Simulation summary

- WTi₅C₆ [P-1], B_C defect (next to 4 Ti and 2 W), 1/18 substitution: DFT (r2SCAN) density of states within about 0.4 eV of the Fermi level 0.246 states/eV per atom
- hcp Ni [P6₃/mmc], Pt_Ni defect, 6.25% Pt doping: DFT (PBE) density of states within about 0.4 eV of the Fermi level 1.626 states/eV per atom, spin polarisation near the Fermi level -67.79 %, net spin moment of the cell 9.882 μB, largest spin moment on one atom 0.704 μB
- Si7CGe6 [R3m]: GFN1-xTB (tight binding) density of states within about 0.4 eV of the Fermi level 0.093 states/eV per atom
- hexagonal Nb₅Si₃: vdW-DF2 density of states within about 0.4 eV of the Fermi level 0.714 states/eV per atom
- TaNb₂CN₂ [P3m1]: DFT (PBEsol) density of states within about 0.4 eV of the Fermi level 0.381 states/eV per atom
- Zr₂RuC [P6₃/mmc], neutral Ruᵢ defect, 32 atoms per supercell: DFT-LDA density of states within about 0.4 eV of the Fermi level 0.652 states/eV per atom
- ZrTa₂C₃ [C2/m], Sc_Zr defect, 25% Sc doping: WC density of states within about 0.4 eV of the Fermi level 0.269 states/eV per atom
- ZrReSi [P31m], Hf_Zr defect, 1/9 substitution: DFT (PBE) density of states within about 0.4 eV of the Fermi level 0.271 states/eV per atom
- HfTi₃ [P4/mmm]: DFT (r2SCAN) density of states within about 0.4 eV of the Fermi level 1.547 states/eV per atom
- TiNbCo₄ [F-43m], neutral Vac_Ti defect, 24 atoms per supercell: DFT (PBEsol) density of states within about 0.4 eV of the Fermi level 1.411 states/eV per atom, spin polarisation near the Fermi level -6.44 %
- Mg₄P₂Se [P4/mmm], Cl_Se defect, 1/4 substitution: DFT-LDA density of states within about 0.4 eV of the Fermi level 0.346 states/eV per atom
- CaF2-type CoSi₂: DFT (r2SCAN) density of states within about 0.4 eV of the Fermi level 0.323 states/eV per atom
- LaPt₅ [P6/mmm]: optB88-vdW density of states within about 0.4 eV of the Fermi level 0.704 states/eV per atom
- CuBiOTe [P4/nmm]: DFT (PBEsol) density of states within about 0.4 eV of the Fermi level 0.129 states/eV per atom
- LiAgNb₂Te₆ [C2/m]: DFT (PBEsol) density of states within about 0.4 eV of the Fermi level 0.278 states/eV per atom
- Ta₃MoSe₈ [Cm], P_Se defect (site 7 of 8), 6.25% P doping: r²SCAN+D3(BJ) (remark: doubtful: the cells may differ in a second way, such as a distortion that only some of them made, so their differences needn't come from the stated change) density of states within about 0.4 eV of the Fermi level 0.491 states/eV per atom